Simulation summary

* LuBiO<sub>2</sub>I<sub>2</sub> (space group P4mm): LDA bulk modulus 39 GPa
* HgBr2 (space group P3m1): DD-r2SCANH computed band gap 3.32 eV [measured: HgBr2 (Cmc21): band gap 3.5 eV (end member of Hg(Br,I)2 series)]
* BaOsO<sub>3</sub> (space group Pm-3m), at 12 GPa: r2SCAN+SOC average volume per atom 12.3 Å³ per atom
* Ba<sub>3</sub>SnS<sub>4</sub> (space group Pmm2): HSE06 (remark: without LO-TO splitting) highest optical phonon frequency at Γ 245 cm-1
* GeSiN2O (space group Cm), +0.5% biaxial strain in the (001) plane: HSE06 computed direct gap E<sub>g</sub>,dir 5.523 eV
* Cs<sub>2</sub>SiAsP (space group Ima2): PBEsol E<sub>form</sub> -0.51 eV atom⁻¹
* SrCaPd2Si2 (space group P4mm): HSE12s+SOC average volume per atom 21.9 Å³ per atom
* Al<sub>3</sub>PAs<sub>2</sub> (space group P3m1): GFN1-xTB (tight binding) C44 26.40 GPa, Poisson's ratio from the Hill-averaged bulk and shear moduli 0.303, empirical Vickers hardness estimate 4.689 GPa, isotropic aggregate V<sub>P</sub> 5.708 km s⁻¹, polycrystalline transverse sound velocity 3.037 km s⁻¹, Θ<sub>D</sub> (elastic) 363.2 K
* PbSi<sub>7</sub>C<sub>8</sub> (space group F-43m): GFN1-xTB (tight binding) C44 155.7 GPa, Poisson's ratio from the Hill-averaged bulk and shear moduli 0.238, isotropic aggregate V<sub>P</sub> 8.991 km s⁻¹, polycrystalline transverse sound velocity 5.271 km s⁻¹, Θ<sub>D</sub> (elastic) 762.9 K
* Mg4Rh3Ir (space group R-3m): HSEsol DOS within ~0.2 eV of E<sub>F</sub> 0.368 states/eV per atom
* GaAl<sub>3</sub>PSb<sub>3</sub> (space group Pm): HSE06 computed direct gap E<sub>g</sub>,dir 1.231 eV
* In5Ga (space group C2/m): PBEsol lowest ω<sub>opt</sub>(Γ) (< 0 if imaginary) 24.29 cm-1
* IrTeBr (space group P3m1): PET-MAD-S 1.6+D3(BJ) (machine-learned potential) lowest ω<sub>opt</sub>(Γ) (< 0 if imaginary) 117.7 cm-1, Tr(κ<sub>L</sub>)/3 at 300 K 13.89 W/m·K, basal-plane (⊥ c) lattice thermal conductivity at T = 300 K 20.26 W/m·K, κ<sub>L</sub> along the c axis at 300 K 1.147 W/m·K, directionally averaged lattice thermal conductivity at 300 K without isotope scattering 14.07 W/m·K
* Hf<sub>3</sub>TiC<sub>4</sub> (space group P4/mmm): PBEsol (remark: without LO-TO splitting) highest optical phonon frequency at Γ 715 cm-1
* TaPdGe (space group P63mc): r2SCAN computed band gap 0.00 eV
* Cr<sub>2</sub>MoIr<sub>6</sub>Zn<sub>3</sub> (space group Cmmm): PBEsol isotropic aggregate V<sub>P</sub> 5.260 km s⁻¹, polycrystalline transverse sound velocity 2.870 km s⁻¹, Θ<sub>D</sub> (elastic) 400.5 K
* HfNbAsP (space group P6<sub>3</sub>mc): PET-OMat-S (machine-learned potential) (remark: without LO-TO splitting) highest optical phonon frequency at Γ 393 cm-1
* Cu2IrGa (space group P4/mmm): HSE03 lowest ω<sub>opt</sub>(Γ) (< 0 if imaginary) 138.5 cm-1
* LaNi<sub>4</sub>Cu (space group F-43m): r2SCAN average volume per atom 14.0 Å³ per atom
* HfGe3S2Se6 (space group Pm): HSE06+D3(BJ) computed band gap 0.00 eV
* BaWAs<sub>3</sub> (space group C2/m), at 3 GPa: TM DOS within ~0.2 eV of E<sub>F</sub> 0.352 states/eV per atom
* Cd<sub>5</sub>SSe<sub>4</sub> (space group R3m): r2SCAN lowest ω<sub>opt</sub>(Γ) (< 0 if imaginary) 24.46 cm-1
* NaLuPoTe (space group R-3m), 2 + 2 superlattice: PBEsol bulk modulus 31 GPa
* CaHfGeO<sub>5</sub> (space group C2/c), +3% biaxial strain in the (001) plane: r2SCAN static relative permittivity 17.6